DFT results

Q: What does GGA-PBE give for ordered Sn1.5Ge1.5As4 in R3?
A: The lowest optical phonon at the zone centre (negative if imaginary) is 32.40 cm⁻¹.

Q: What does GGA-PBEsol give for K2PdC2 in P-3m1 (-1.5% equibiaxial strain in (10-10))?
A: The lowest optical phonon at the zone centre (negative if imaginary) is 52.12 cm⁻¹.

Task: estimate the SevenNet-0 (machine-learned potential) result for a freestanding sheet of TlI.
Answer: lowest optical phonon at the zone centre (negative if imaginary) 18.57 cm⁻¹

Task: estimate the PET-MAD-S 1.6 (machine-learned potential) result for HgTlTe in Pnma (remark: doubtful: it relaxed to a cell whose proportions differ from the given one's by over 8%).
Answer: lowest optical phonon at the zone centre (negative if imaginary) -88.40 cm⁻¹

Task: estimate the GGA-PBEsol result for GaN (+1.6% equibiaxial strain in (11-20)).
Answer: lowest optical phonon at the zone centre (negative if imaginary) 135.8 cm⁻¹, mean electronic relative permittivity 6.057 and long-wavelength refractive index (mean over directions) 2.461
Experimentally, unstrained GaN (P63mc) has an electronic permittivity of 5.35. Experimentally, unstrained GaN (wurtzite, P63mc) has a refractive index of 2.5.

Q: What does r²SCAN give for Heusler TiFe2Sn (-0.8% equibiaxial strain in (001))?
A: The lowest optical phonon at the zone centre (negative if imaginary) is 237.6 cm⁻¹.

Q: What does GGA-PBEsol give for InAuSb2 in P3m1?
A: The lowest optical phonon at the zone centre (negative if imaginary) is 26.11 cm⁻¹.

Q: What does r²SCAN give for Al2PAs in P-4m2?
A: The lowest optical phonon at the zone centre (negative if imaginary) is 130.7 cm⁻¹ and the mean electronic relative permittivity is 7.752.

Q: What does LDA give for 3R-WS2 in R3m?
A: The lowest optical phonon at the zone centre (negative if imaginary) is 302.7 cm⁻¹.

Task: estimate the MACE-MPA-0 (machine-learned potential) result for Ti2CoNi3Si6 in Amm2 (remark: doubtful: it relaxed to a cell whose proportions differ from the given one's by over 8%).
Answer: lowest optical phonon at the zone centre (negative if imaginary) 66.21 cm⁻¹

Q: What does GGA-PBEsol give for PbZnS2 in R-3m?
A: The lowest optical phonon at the zone centre (negative if imaginary) is 31.81 cm⁻¹.

Task: estimate the PBEsol+D3 result for Au2CdSnS4 in I-42m.
Answer: lowest optical phonon at the zone centre (negative if imaginary) -35.96 cm⁻¹